With a mean-field microkinetic model on RPBE//rev-vdW-DF2 (worse than guessing on published processes), we obtain for Ru(0001) surface under thermal ALD of Ru with [RuCl2(CO)3]2, O2 and H2 supplied in turn (doses: 10 Pa for 2 s then 100 Pa for 10 s then 100 Pa for 10 s, with 5 s purges) (remark: this model missed its lab check; the model has no sink for the precursor's carbon, so any that stays limits growth; no growth of Ru, with solid RuO2 favoured; that may be false, as this functional puts deposition too far uphill) a net growth per cycle of ruthenium at a deposition temperature of 100 °C of 0.00 atoms/nm².